First-principles data

## ScTi2Pb (space group Cmcm)
PBEsol results
ΔH_f: -0.3 eV/atom

## Hg2CdSeS2 (space group Cmc2_1)
HSE06 results
calculated smallest direct band-gap energy E_g,dir: 0.83 eV
calculated band gap including spin-orbit coupling: 0.79 eV

## Ti8O13 (space group R-3)
r2SCAN results
ΔH_f: -3.2 eV/atom

## CaFePH (space group P4/nmm), (102) surface plane
RPBE results
remark: on (102), next to Ca, Fe and P
dissociative adsorption barrier of gas-phase N2 (RPBE): 2.14 eV
ΔE‡(N2* dissociation, RPBE): 2.52 eV
E_TS for N2 dissociation in RPBE: 2.14 eV
RPBE energy of N2 fragments coadsorbed on neighboring sites: 1.28 eV

## HgIn2Te (space group R-3m), (10-17) surface plane
r2SCAN+rVV10 results
work function Φ: 4.1 eV

## NiZn4 (space group I4/m)
r2SCAN results
magnetic moment: 0.0 μB/atom

## GaAlAsP (space group I2_12_12_1)
HSE06 results
calculated smallest direct band-gap energy E_g,dir: 2.21 eV

## Mg3ZnO4 (space group Pm-3m), Mn at the Zn position
the study of a defect in HSE06 (with r2SCAN's lattice and size correction) results
donor ionisation energy E_C − E_D calculated with HSE06: 2.28 eV
deepest defect level from the nearest band edge (HSE06): 1.93 eV

## Co7Si16As (space group Fm-3m)
r2SCAN results
modulus of rigidity: 72 GPa
elastic modulus (E): 190 GPa

## Ca2ZnAs2 (space group Cmc2_1)
r2SCAN results
modulus of rigidity: 33 GPa
elastic modulus (E): 82 GPa

## delafossite SmCuO2
an optimally tuned hybrid results
remark: 4f levels left out
calculated band gap E_g: 4.5 eV

## bcc iron, (100) surface plane
r2SCAN results
remark: on (100)
r²SCAN barrier height E_b for dissociative chemisorption of gaseous N2: 0.67 eV
activation barrier E_a for N2(ads) dissociation calculated with the r2SCAN functional: 1.35 eV
N2 dissociation TS energy (r2SCAN): 0.675 eV
r2SCAN energy of N2 fragments coadsorbed on neighboring sites: -2.08 eV

## PdCu2 (space group I4/mmm)
r2SCAN results
crystal density: 10.24 g/cm3
energy above the convex hull of competing phases: 14 meV per atom
atomisation energy per atom: 4.06 eV/atom
density of states at the Fermi level: 0.26 per eV per atom

## lithium iron(III) oxide (space group P4_12_12), neutral O vacancy
r2SCAN+U results
change in net magnetic moment per vacancy: 0.00 μB

## RbInMo6Se6 (space group P-6), (21-30) surface plane
r2SCAN results
remark: perhaps lowered by a distortion
E_surf: 0.2 J m-2

## YAlC (space group P4/nmm)
r2SCAN results
ΔH_f: -0.4 eV/atom